First-principles data

Q: What does HSE06 give for Cr on In's site in zinc-blende InSb (F-43m) (with the pure elements as reservoirs) (remark: an unsure finite-size correction; a hybrid suits this metal reservoir poorly; not checked against measurements)?
A: The formation energy with the Fermi level at midgap is 1.37 eV, the most stable charge state with the Fermi level at midgap is 0.00 e, the charge-state 0 formation energy (EF at the VB maximum) is 1.37 eV and the charge-state -1 formation energy (EF at the VB maximum) is 1.60 eV.